With r2SCAN meta-GGA, we obtain for Zn2CaO3 [Immm] (under 15 GPa) a mean atomic volume of 10.5 Å³ per atom.